## amorphous InGaZnO4 (cooled at 3 K/ps), Zn atom (bonded to 5 O at 1.88 to 2.47 Å), defect-free, quenched sample 3
LAK on r2SCAN geometries results
remark: such values missed their lab check; a learned potential made the glass
C_Q (e²qQ/h) of ⁶⁷Zn: -27.3 MHz